Computed values

With r²SCAN, we obtain for Ca7Ni20H23 [Cmmm] (remark: the magnetic order is undecided) a total magnetic moment per atom of 0.20 μB per atom.